gas-phase dissociation SiH2(SiMe3)⁺ → SiH2⁺ + SiMe3 by ωB97M-V//ωB97X-D3(BJ) (remark: not checked against measurements) => D(0 K) 4.57 eV
gas-phase dissociation TiCp(OMe)⁺ → TiCp⁺ + OCH3 by ωB97M-V//ωB97X-D3(BJ) (remark: not checked against measurements) => D(0 K) 4.45 eV
gas-phase dissociation BH2Et⁺ → BHEt + H⁺ by ωB97M-V//ωB97X-D3(BJ) (remark: not checked against measurements) => D(0 K) 7.79 eV
gas-phase dissociation InMe(hfac)⁺ → InMe⁺ + hfac, hfac: hexafluoroacetylacetonato by ωB97M-V//ωB97X-D3(BJ) (remark: not checked against measurements) => D(0 K) 3.45 eV
the gas-phase dissociation HfF3Cl⁺ → HfF3⁺ + Cl by ωB97M-V//ωB97X-D3(BJ) (remark: not checked against measurements) => D(0 K) 1.27 eV
anion dissociation (WF4Cl2⁻ → WF4Cl⁻ + Cl, gas phase) by ωB97M-V//ωB97X-D3(BJ) (remark: not checked against measurements; far from the other functionals) => D(0 K) 3.92 eV
anion dissociation (MoOClBr⁻ → MoOCl⁻ + Br, gas phase) by ωB97M-V//ωB97X-D3(BJ) (remark: not checked against measurements; a ground state's spin is unsure) => D(0 K) 4.44 eV
gas-phase dissociation YMe2(OH)⁻ → YMe(OH)⁻ + CH3 by ωB97M-V//ωB97X-D3(BJ) (remark: not checked against measurements) => D(0 K) 2.55 eV
gas-phase dissociation Mo(allyl)3⁻ → Mo(allyl)2⁻ + allyl by ωB97M-V//ωB97X-D3(BJ) (remark: not checked against measurements; a ground state's spin is unsure) => D(0 K) 3.12 eV
gas-phase dissociation c-C5F10⁺ → C5F9 (SMILES F[C]1C(F)(F)C(F)(F)C(F)(F)C1(F)F) + F⁺, parent molecule: decafluorocyclopentane by ωB97M-V//ωB97X-D3(BJ) (remark: not checked against measurements) => D(0 K) 10.48 eV
anion dissociation (AlCl2Br⁻ → AlClBr⁻ + Cl, gas phase) by ωB97M-V//ωB97X-D3(BJ) (remark: not checked against measurements) => D(0 K) 3.77 eV
gas-phase dissociation ZrCl3(OEt)⁺ → ZrCl3 + OEt⁺ (rearranged) by ωB97M-V//ωB97X-D3(BJ) (remark: not checked against measurements) => D(0 K) 0.94 eV
gas-phase dissociation Ru(acac)2⁺ → Ru(acac) + acac⁺ (rearranged), acac: acetylacetonato by ωB97M-V//ωB97X-D3(BJ) (remark: not checked against measurements; a ground state's spin is unsure) => D(0 K) 6.16 eV
gas-phase fragmentation [Mo(CO)2(NH3)]⁺ → [Mo(CO)2]⁺ + NH3 by ωB97M-V//ωB97X-D3(BJ) (remark: not checked against measurements; unsure, as CCSD(T) disagrees; a ground state's spin is unsure) => D(0 K) 1.79 eV
H⁻ + CF2Cl dissociation channel of the weakly bound gas-phase adduct CHF2Cl⁻ by ωB97M-V//ωB97X-D3(BJ) (remark: not checked against measurements) => D(0 K) 3.99 eV
reaction InBr⁺(g) → In⁺(g) + Br(g) by ωB97M-V//ωB97X-D3(BJ) (remark: not checked against measurements) => D(0 K) 0.33 eV
the gas-phase dissociation CHF2I⁻ (in loosely held pieces) → CHF2⁻ + I by ωB97M-V//ωB97X-D3(BJ) (remark: not checked against measurements) => D(0 K) 2.59 eV
gas-phase dissociation AsCl2(NEtMe)⁻ → AsCl(NEtMe) + Cl⁻ by ωB97M-V//ωB97X-D3(BJ) (remark: not checked against measurements) => D(0 K) 1.08 eV
dissociation of RuF2Cl⁻ into RuF2 and Cl⁻ in the gas phase by ωB97M-V//ωB97X-D3(BJ) (remark: not checked against measurements) => D(0 K) 2.03 eV
gas-phase dissociation Sn(tBu)(NMe2)3⁺ → Sn(NMe2)3 + tBu⁺ by ωB97M-V//ωB97X-D3(BJ) (remark: not checked against measurements) => D(0 K) 2.01 eV
anion dissociation (TaI3⁻ → TaI2⁻ + I, gas phase) by ωB97M-V//ωB97X-D3(BJ) (remark: not checked against measurements; includes a large, rough spin-orbit shift; a ground state's spin is unsure) => D(0 K) 3.29 eV
the gas-phase dissociation SnCl2(NEtMe)⁺ → SnCl(NEtMe) + Cl⁺ by ωB97M-V//ωB97X-D3(BJ) (remark: not checked against measurements; the ion is at best metastable) => D(0 K) 7.33 eV
fragmentation of gaseous BH(NH3)⁺ to B(NH3)⁺ and a neutral H atom by ωB97M-V//ωB97X-D3(BJ) (remark: not checked against measurements) => D(0 K) 3.20 eV
gas-phase dissociation Ta(NEt)Br3⁺ → Ta(NEt)Br2⁺ + Br by ωB97M-V//ωB97X-D3(BJ) (remark: not checked against measurements) => D(0 K) 2.73 eV